Calculated properties

r2SCAN+rVV10 run on hydroxylated α-Al2O3(0001), with 15.3 bridging OH per nm², reaction O-H* + Fe(iPr-amd)2 → O-Fe(iPr-amd)* + HiPr-amd (first ligand exchange; iPr-amd = N,N'-diisopropylacetamidinato), 1.37 nm² cell (remark: crowded by its periodic images) finished: Bader atomic charge Q(O) of the reacting atom in the transition-state structure = -1.52 e, Bader atomic charge Q(H) of the reacting atom in the transition-state structure = 0.56 e, Bader atomic charge Q(Fe) of the reacting atom in the transition-state structure = 1.36 e
r²SCAN run on zinc-blende AlAs (space group F4̄3m), Te_As-V_Al complex, most stable geometry for each charge state (remark: the spin is unsure; not checked against measurements) finished: relaxation volume of the defect with charge 0 = 1.7 Å^3, biaxial strain coefficient of the defect formation energy ((001) plane, tensile positive), lowest value over all orientations, charge state 0 = -25 meV/%, (dE_f/dε_∥)_max over orientations, (001) biaxial strain, tension positive, q = 0 = 0 meV/%, lowest slope of formation energy vs. tensile strain among defect orientations, uniaxial stress along [110], charge 0 = -29 meV/%, maximum ∂E_form/∂ε over orientations, uniaxial tension along [110] with lateral relaxation, charge state 0 = 11 meV/%
r2SCAN on r2SCAN+rVV10 geometries run on hydroxylated α-cristobalite SiO₂(101) (single silanols, 4.9 OH/nm²), O atom (in GeH3O3; bonded to O and Ge) of the adsorbed product of the step O-GeH3* + O3 → O-GeH2(OOOH)* (earlier: Ge2H6 binds at O-H and loses GeH3 as GeH4; GeH3 = germyl), adsorbed at an areal density of 0.61/nm² (remark: the product may have lower forms) finished: ground-state Bader charge of O = -0.61 e, final-state Bader charge of O, including the core-hole charge = -0.34 e, Bader electrons gained by the adsorbate upon core-hole creation (overestimates the charge transfer) = 0.13
r2SCAN on rescaled PBEsol geometries run on Co (space group Fm3̄m), freestanding 4-nm-thick (111)-oriented thin film, conduction along [101̄] at 300 K, 20 atomic planes thick (remark: not checked against measurements; a lower magnetic state may have been missed) finished: conductance per unit width in the ballistic limit = 59.4 G₀/nm, area-specific ballistic conductance G_bal/A = 1.13 ×10¹⁵ S/m², (G_bal/A)/(G_bal/A)_bulk = 0.873, (σ/τ)/(σ/τ)_bulk at equal constant τ = 0.861, G↑/(G↑ + G↓) in the ballistic limit (↑ = majority spin) = 50 %
r²SCAN run on tetragonal GeO₂, Sbᵢ, in the most stable geometry along its diffusion pathway (remark: a rival form or path lies close; not checked against measurements) finished: lowest principal value of the elastic dipole tensor for q = +3, E_F = E_VBM (positive = expansive) = 41.6 eV, median eigenvalue of P_ij for q = +3 and E_F = E_v (positive = lattice expansion) = 51.6 eV, largest principal value of the elastic dipole tensor in charge state +3 with the Fermi level at the VBM (positive for lattice expansion) = 55.2 eV
LAK on r2SCAN geometries run on amorphous multicomponent oxide with In, Ga and Zn cations in a mole ratio of 3:2:1, Zn atom (bonded to 3 O; to 4 O without the defect; 2.86 Å from the defect) at an O vacancy (charge +2; the missing O was bonded to 1 In, 2 Ga and 1 Zn; nearest metals In at 2.3 Å, Ga at 2.3 Å, Ga at 2.4 Å, Zn at 2.9 Å and Ga at 3.0 Å) (remark: such values missed their lab check; a learned potential made the glass) finished: ⁶⁷Zn quadrupole coupling C_Q (eQV_zz/h) = 45.1 MHz
r²SCAN run on amorphous In-Zn-O with In:Zn = 1:2, O atom (neighbours Zn at 1.98 Å (which has 4 O), Zn at 1.99 Å (4 O), Zn at 2.00 Å (4 O), In at 2.08 Å (5 O); 2.38 Å from the defect) at an O vacancy (charge +2; the missing O was bonded to 2 In and 2 Zn; nearest metals In at 2.4 Å, Zn at 2.5 Å, Zn at 2.7 Å, In at 2.8 Å and Zn at 2.9 Å) (remark: such values missed their lab check; a learned potential made the glass; includes a lasting rearrangement of the glass) finished: nuclear quadrupole coupling constant C_Q of ¹⁷O = -3.37 MHz, quadrupolar asymmetry parameter η_Q = 0.46
harmonic transition-state theory on optB88-vdW//rev-vdW-DF2 run on reaction AlH(CH3)2* → Al(CH3)2* + H* on Al-terminated RuAl(100) precovered with 1.9 dmbd per nm², 1.61 nm² cell, dmbd: 2,3-dimethylbutadiene (remark: the same calculation in rev-vdW-DF2 missed its lab check on clean surfaces' barriers) finished: log10(k_1/s⁻¹), forward step, T = 200 °C = -0.1, log10(k_1/s⁻¹), forward step, T = 300 °C = 2.3, log10(k_1/s⁻¹), forward step, T = 400 °C = 4.0, base-10 logarithm of the reaction probability per incident gas molecule at 300 °C, if not blocked by the layer = -1.5
HSE06 run on wurtzite AlN (space group P6₃mc), Mg_Al-Zr_Al complex, charge -1, spin 1/2, about Cs symmetry, nucleus: Al with 4 N at 1.84 to 1.90 Å, 3.25 Å from the atom with the most spin, mean of 2 alike (remark: the isotropic part lacks core polarization) finished: isotropic ²⁷Al HFCC = 14.4 MHz, axial part b of the aluminum-27 hyperfine interaction (A∥ = A_iso + 2b) = 1.19 MHz
binary-encounter-Bethe (BEB) theory on G0W0 levels//ωB97X-D3(BJ) run on gaseous GeH3(NEtMe), name: (ethylmethylamino)germane (remark: not checked against measurements) finished: k_ion (Maxwellian electrons, k_BT = 2 eV) = 4.3e-16 m³/s, k_ion (Maxwellian electrons, k_BT = 3 eV) = 3.4e-15 m³/s, k_ion (Maxwellian electrons, k_BT = 5 eV) = 2.2e-14 m³/s, k_ion (Maxwellian electrons, k_BT = 10 eV) = 1.1e-13 m³/s
harmonic transition-state theory on rev-vdW-DF2 run on the reaction H2O* → OH* + H* on Ru(0001) precovered with 6.9 Cl per nm², 1.02 nm² cell (remark: this method missed its lab check on clean surfaces' barriers) finished: log10(k_1/s⁻¹), forward step, T = 200 °C = 1.5, log10(k_1/s⁻¹), forward step, T = 300 °C = 3.6, log10(k_1/s⁻¹), forward step, T = 400 °C = 5.1, log10 k_b (s⁻¹ per site, unit coverages) at 300 °C = 8.3, base-10 logarithm of the reaction probability per incident gas molecule at 300 °C, if not blocked by the layer = -7.2
r²SCAN run on zinc-blende ZnS (space group F4̄3m), Ag_Zn-V_Zn complex, charge -1, atom: Ag with 4 S at 2.46 to 3.08 Å, part of the defect finished: ground-state Bader charge of Ag = 0.39 e
rev-vdW-DF2 run on SiClN(C(CH3)(NCH(CH3)2))(CH(CH3)2) adsorbed on Ni/Si-terminated NiSi(010) (axes b < a < c) finished: d_min(C–Si), adsorbate C to surface Si = 1.99 Å, d_min(N–Si), adsorbate N to surface Si = 1.77 Å, d_min(Si–Ni), adsorbate Si to surface Ni = 2.33 Å, shortest adsorbate-surface Si-Si bond length = 2.36 Å, max. C-C bond length (adsorbate) = 1.54 Å, max. C-N bond length (adsorbate) = 1.49 Å
HSE06 (partly with r2SCAN force constants) + T-matrix run on zinc-blende BP (space group F-43m), interstitial N, charge -1 (remark: not checked against measurements; from a small supercell, whose images affect the defect strongly; rough, as an atom is too loosely held to be harmonic) finished: lowest resonant phonon-scattering frequency, sharp or broad, from the scattering phase shifts = 1.9 THz
HSE06 run on wurtzite GaN, Cd_Ga-Mn_Ga complex, charge +1, spin 1, about Cs symmetry, nucleus: Ga with 4 N at 1.88 to 2.05 Å, 3.26 Å from the atom with the most spin, mean of 2 alike finished: ⁶⁹Ga quadrupolar coupling constant C_Q = 29.0 MHz, electric field gradient asymmetry parameter = 0.37, Voronoi spin population of the atom = 0.007 electrons, local s-channel spin population (PAW-sphere projection) = 0.003 electrons, p-orbital spin population in the atom's PAW sphere = 0.005 electrons, d-orbital spin population in the atom's PAW sphere = -0.001 electrons
transition-state theory on RPBE with PBEsol's prefactor run on individual In atom on the (110) surface of Rh (remark: the same calculation in r2SCAN+rVV10 missed its lab check on barriers) finished: single-path hopping rate in the most favourable direction at 25 °C = 4.3e+07 s⁻¹, single-path hopping rate in the most favourable direction at 100 °C = 3.6e+08 s⁻¹, single-path hopping rate in the most favourable direction at 250 °C = 4.1e+09 s⁻¹, single-path hopping rate in the most favourable direction at 400 °C = 1.6e+10 s⁻¹